Ag2 Sn1 Te4 Zn1 [I-4] by the study of doping limits (r2SCAN, against HSE06's band edges) -> p-type doping limit above the VBM -0.10 eV, n-type doping limit below the conduction band minimum 0.15 eV
Al16 Pd7 Zr6(100) surface [Fm-3m] by r²SCAN -> surface formation energy 1.92 J/m²
Gd2TiO5 [Pnma], interstitial Na by r²SCAN (remark: may include the filling of a band) -> binding energy of a single interstitial Na atom -0.89 eV, voltage on addition of one Na atom -0.89 V
HfO2 [P42/nmc] by G0W0 from r2SCAN (with r2SCAN's spin-orbit coupling added) -> calculated G0W0+SOC direct band gap 6.86 eV, calculated energy of the minimum direct gap above E_g in G₀W₀ with SO coupling 0.08 eV